When a freestanding (001)-oriented film of TiO2 in the α-PbO2 structure (Pbcn, 4 cation layers thick) (indices in the a, b, c = 4.5, 5.5, 4.9 Å setting, adsorbate-free) is calculated with r2SCAN+rVV10 (remark: not checked against measurements), the surface stress component parallel to the 4.54 Å lattice vector (positive = tensile) is 0.25 N/m, the τ⊥ (surface stress normal to the 4.54 Å cell edge, tension positive) is 0.32 N/m and the surface shear stress magnitude along the 4.54 Å cell vector is 0.01 N/m.